Formula; System; Method; Remark; Initial-state O 1s binding-energy shift (relative to its element's mean in the defect-free film) [eV]; Initial-state O 1s binding-energy shift (relative to the same atom without the defect) [eV]
a-InGaZnO4 at a low density of 5.53 g/cm³; "O atom (bonded to 1 In, 1 Ga and 1 Zn; 3.02 Å from the defect) at interstitial H (charge -1; as a hydroxyl; nearest metals Ga at 2.3 Å, Zn at 2.4 Å, Zn at 2.7 Å, Ga at 2.8 Å and In at 2.9 Å)"; r2SCAN; "not checked against measurements; a learned potential made the glass; metals trap two of the electrons, and in HSE06 such forms are almost never as stable as charge +1; without the cell's charged background, about 0.2 eV higher per unit of positive charge; with the core hole its sign may differ"; -0.01; 0.25